According to r²SCAN, gamma′-V2O5 (Pnma) (no spin) has a mass per unit volume of 3.13 g/cm3 and an atomisation energy per atom of 5.82 eV per atom. Experimentally, V2O5 (Pmmn) has a density of 3.4 g/cm³ (given as relative density) and a cohesive energy of 5.56 eV per atom.

According to GGA-PBE, AlSi2Tc2 (I4/mmm, #139) has a mass per unit volume of 6.89 g/cm3, an energy above the lowest-energy combination of other phases of -3 meV/atom, an atomisation energy per atom of 5.85 eV per atom and a N(EF) of 0.85 per eV per atom.

At the r²SCAN level, MoTc3Zr2 (R-3m, #166) shows a mass per unit volume of 9.15 g/cm3, an atomisation energy per atom of 6.26 eV per atom and a N(EF) of 0.893 per eV per atom.

According to r²SCAN, CdCuLiS2 (P3m1, #156) has a mass per unit volume of 4.50 g/cm3.

At the r2SCAN+rVV10 level, LiLaSnS4 (Ama2) shows a mass per unit volume of 3.96 g/cm3, an energy above the lowest-energy combination of other phases of 40 meV/atom and an atomisation energy per atom of 4.55 eV per atom.

At the r²SCAN level, HfTiRu2 (P4/mmm) shows a mass per unit volume of 11.37 g/cm3, an energy above the lowest-energy combination of other phases of 30 meV/atom, an atomisation energy per atom of 6.73 eV per atom and a N(EF) of 0.20 per eV per atom.

According to r²SCAN, CoGa5Ti4 (P4/mmm, #123) has a mass per unit volume of 6.76 g/cm3, an energy above the lowest-energy combination of other phases of 57 meV/atom, an atomisation energy per atom of 4.22 eV per atom and a N(EF) of 0.54 per eV per atom.

According to rev-vdW-DF2, AsITe (P3m1, #156) has a mass per unit volume of 5.74 g/cm3 and an energy above the lowest-energy combination of other phases of -38 meV/atom.

According to r2SCAN+rVV10, Br2H6N2Sn (Imm2, #44) has a mass per unit volume of 3.16 g/cm3, an energy above the lowest-energy combination of other phases of 20 meV/atom and an atomisation energy per atom of 3.27 eV per atom.

At the r²SCAN level, Ca6BiAsN2 (Fm-3m) shows a mass per unit volume of 4.11 g/cm3, an energy above the lowest-energy combination of other phases of 12 meV/atom and an atomisation energy per atom of 3.97 eV per atom.

According to r²SCAN, LaBeN2 (I-42d) has a mass per unit volume of 6.05 g/cm3 and a N(EF) of 0.51 per eV per atom.

According to r2SCAN+rVV10, Br4Lu3S2Sc (P3m1, #156) has a mass per unit volume of 6.63 g/cm3, an energy above the lowest-energy combination of other phases of 1 meV/atom, an atomisation energy per atom of 4.98 eV per atom and a N(EF) of 0.32 per eV per atom.

According to r²SCAN, Co2O6U (P-31m, #162) has a mass per unit volume of 8.08 g/cm3, an energy above the lowest-energy combination of other phases of 21 meV/atom and an atomisation energy per atom of 5.70 eV per atom.

According to r²SCAN, B6Li4O12Ti11 (P2_1/m, #11) has a mass per unit volume of 4.60 g/cm3, an energy above the lowest-energy combination of other phases of 25 meV/atom, an atomisation energy per atom of 6.26 eV per atom and a N(EF) of 0.21 per eV per atom.

At the r²SCAN level, NbNdO6Ti (P2_12_12_1, #19) shows a mass per unit volume of 5.71 g/cm3 and an energy above the lowest-energy combination of other phases of 6 meV/atom.

At the r2SCAN+rVV10 level, NaTlO (P21/m) shows a mass per unit volume of 7.07 g/cm3 and an atomisation energy per atom of 3.21 eV per atom.

At the GGA-PBEsol level, HgNb3S6 (P-6m2, #187) shows a mass per unit volume of 5.84 g/cm3 and a N(EF) of 0.57 per eV per atom.

At the r2SCAN+rVV10 level, Cu2ZnSiSe4 (Pmm2) shows a mass per unit volume of 5.30 g/cm3, an energy above the lowest-energy combination of other phases of 54 meV/atom and an atomisation energy per atom of 3.62 eV per atom. Experimentally, Cu2ZnSiSe4 (Pmn21) has a density of 5.25 g/cm³.

At the r²SCAN level, Ag2RaS2 (P-3m1, #164) shows a mass per unit volume of 6.66 g/cm3, an energy above the lowest-energy combination of other phases of 40 meV/atom and an atomisation energy per atom of 3.60 eV per atom.

According to r²SCAN, In2SbTe2 (I4/mmm) has a mass per unit volume of 6.70 g/cm3, an energy above the lowest-energy combination of other phases of 94 meV/atom, an atomisation energy per atom of 2.67 eV per atom and a N(EF) of 0.46 per eV per atom.

According to r2SCAN+rVV10, Be2Cl6CsLi (P1, #1) has a mass per unit volume of 2.65 g/cm3, an energy above the lowest-energy combination of other phases of 0 meV/atom and an atomisation energy per atom of 3.77 eV per atom.

At the r2SCAN+rVV10 level, CrGa2S4 (C2/m, #12) shows a mass per unit volume of 3.77 g/cm3 and an atomisation energy per atom of 4.00 eV per atom. In experiments on CrGa2S4 (spinel, Fd-3m), the density is 4.31 g/cm³ (X-ray density).

According to r²SCAN, Ca2Cl3InS2 (C2/m, #12) has a mass per unit volume of 2.63 g/cm3, an energy above the lowest-energy combination of other phases of 50 meV/atom and an atomisation energy per atom of 4.08 eV per atom.

According to r²SCAN, pyrite-type SiP2 (Pa-3) has a mass per unit volume of 3.19 g/cm3, an energy above the lowest-energy combination of other phases of 14 meV/atom, an atomisation energy per atom of 3.96 eV per atom and a N(EF) of 0.12 per eV per atom.

At the r²SCAN level, MoO4Sn (I4_1/a, #88) shows a mass per unit volume of 5.43 g/cm3, an energy above the lowest-energy combination of other phases of 148 meV/atom and an atomisation energy per atom of 5.22 eV per atom.

At the r²SCAN level, A15 GeNb3 shows a mass per unit volume of 8.57 g/cm3, an energy above the lowest-energy combination of other phases of 50 meV/atom and a N(EF) of 1.34 per eV per atom. Experimentally, GeNb3 (Pm-3n) has a density of 8.47 g/cm³ (β-W type, X-ray density).

At the r2SCAN+rVV10 level, α-TiNI (Pmmn) shows a mass per unit volume of 5.02 g/cm3 and an atomisation energy per atom of 5.11 eV per atom.

According to r²SCAN, CaMg2Ga2N4 (C2/m) has a mass per unit volume of 4.18 g/cm3 and an atomisation energy per atom of 4.21 eV per atom.

According to r²SCAN, AgB2O6Ta (R-3, #148) has a mass per unit volume of 6.00 g/cm3, an energy above the lowest-energy combination of other phases of 40 meV/atom and an atomisation energy per atom of 6.42 eV per atom.

According to r²SCAN, MgNbNi2Sb2 (P-4m2, #115) has a mass per unit volume of 7.36 g/cm3, an energy above the lowest-energy combination of other phases of 63 meV/atom, an atomisation energy per atom of 4.15 eV per atom and a N(EF) of 0.60 per eV per atom.

According to r²SCAN, F4PbPd (I4/mcm, #140) has a mass per unit volume of 6.90 g/cm3, an energy above the lowest-energy combination of other phases of -4 meV/atom and an atomisation energy per atom of 3.73 eV per atom. When it is measured, the density is 6.92 g/cm³ (KBrF4 type, X-ray).

According to r2SCAN+rVV10, Cs2I6Po (Fm-3m, #225) has a mass per unit volume of 5.01 g/cm3, an energy above the lowest-energy combination of other phases of -84 meV/atom and an atomisation energy per atom of 2.43 eV per atom.